Q: What does r²SCAN give for a nanosheet of MoTe2 (molybdenum telluride) (under an in-plane biaxial strain of +0.5%)?
A: The electron affinity (EA) is 4.0 eV.

Q: What does PBEsol give for BAl2As3 [P3m1, #156]?
A: The bulk modulus B_0 is 82 GPa.